Simulation summary

The reaction H2(g) → H* + H* (dissociative adsorption) at two atoms of one trimer (bare As and bare As) on clean InAs(111)B(2×2) slab (in-plane supercell area 1.92 nm²) was studied in r2SCAN+rVV10, where its zero-point correction to the adsorption energy before reaction equals 0.03 eV and its zero-point correction to the reaction energy (from the separated reactants to the product) equals 0.13 eV.
Within r2SCAN+rVV10, the reaction InMe3 → InMe2* + Me* (dissociative adsorption) on bare InP(110) (1.47 nm² cell) is found to have a zero-point correction to the adsorption energy before reaction of 0.04 eV and a zero-point correction to the reaction energy (from the separated reactants to the product) of 0.06 eV.
The reaction O-H* + GaMe3 → O-GaMe2* + CH4 (first ligand exchange) on hydroxylated monoclinic-phase HfO2(-111) at 2.3 terminal plus 2.3 bridging OH per nm² (A_cell = 1.31 nm²) was studied in r2SCAN+rVV10 (remark: includes a rearrangement of the surface; other bonds change too), where its zero-point correction to the adsorption energy before reaction equals 0.08 eV.
Within r2SCAN+rVV10, the etch step (*N)SiF3 + HF(g) → *NH + SiF4(g) (HF breaking the last Si-N back bond; once the site has reacted with 2 HF; the site also has a dative bond) on β-phase Si3N4(0001) with mixed surface termination, 6.0 NH2 plus 6.0 NH per nm² (1.50 nm² slab cell) (remark: other bonds change too; the reference surface relaxed to a lower form) is found to have a zero-point correction to the adsorption energy before reaction of 0.02 eV and a zero-point correction to the reaction energy (from the separated reactants to the separated products) of 0.09 eV.
Within r2SCAN+rVV10, the ligand transfer F* + Hacac → acac* + HF, which hands acac to a top Li atom (originally bonded to 5 F) on LiF (100) (1.18 nm² slab cell) is found to have a zero-point correction to the adsorption energy before reaction of 0.01 eV.
The ligand transfer F* + CH3COCl → Cl* + CH3COF, which hands Cl to a top Ga atom (originally bonded to 3 F and 2 O) on F-terminated β-Ga2O3(010) (11.6 F/nm²) (1.37 nm² slab cell) was studied in r2SCAN+rVV10 (remark: the surface is metastable, as it has a lower form), where its zero-point correction to the adsorption energy before reaction equals 0.05 eV.
The reaction W(NtBu)2(NMe2)2 → W(NtBu)2(NMe2)* + NMe2* (dissociative adsorption) on bare TiN film surface, (100) orientation (in-plane supercell area 1.16 nm²) was studied in r2SCAN+rVV10, where its zero-point correction to the adsorption energy before reaction equals 0.04 eV and its zero-point correction to the reaction energy (from the separated reactants to the product) equals 0.00 eV.
Within r2SCAN+rVV10, the reaction O-H* + Zr(MeCp)2Me(OMe) → O-Zr(MeCp)2(OMe)* + CH4 (first ligand exchange) on hydroxylated monoclinic ZrO2(-111), with 4.5 bridging OH per nm² (1.33 nm² cell) (remark: includes a rearrangement of the surface) is found to have a zero-point correction to the adsorption energy before reaction of 0.03 eV.
Within r2SCAN+rVV10, the etch step *W + *OH + HBr(g) → *W-Br + H2O(g) (HBr turning OH into H2O; once the site has reacted with 1 HBr) on W(110) with O chemisorbed in threefold hollow sites at θ_O = 0.5 ML, (2×1) (1.13 nm² slab cell) is found to have a zero-point correction to the adsorption energy before reaction of 0.03 eV.
Within r2SCAN+rVV10, the ligand transfer F* + BBr3 → Br* + BFBr2, which hands Br to a top Ga atom (originally bonded to 5 F) on GaF3(01-12) at its fivefold site (2.01 nm² slab cell) is found to have a zero-point correction to the adsorption energy before reaction of 0.02 eV and a zero-point correction to the reaction energy (from the separated reactants to the separated products) of 0.01 eV.
The reaction O-AlMeCl* + H2O2 → O-AlCl(OMe)* + H2O (oxidant's insertion; following O-H* + AlMe2Cl → O-AlMeCl* + CH4; the grafted Al is bonded to one O and two OH of the surface) on hydroxylated α-Al2O3(0001), with 15.3 bridging OH per nm² (A_cell = 1.37 nm²) was studied in r2SCAN+rVV10, where its zero-point correction to the adsorption energy before reaction equals 0.08 eV and its zero-point correction to the reaction energy (from the separated reactants to the separated products) equals 0.05 eV.
The reaction O-Ta(NMe2)4* + NH3 → O-Ta(NH2)(NMe2)3* + HNMe2 (co-reactant's ligand exchange; following O-H* + Ta(NMe2)5 → O-Ta(NMe2)4* + HNMe2; the grafted Ta is bonded to one O of the surface) on OH-terminated α-cristobalite SiO2(101), 4.9 single SiOH/nm² (in-plane supercell area 1.63 nm²) was studied in r2SCAN+rVV10, where its zero-point correction to the adsorption energy before reaction equals 0.12 eV and its zero-point correction to the reaction energy (from the separated reactants to the separated products) equals 0.13 eV.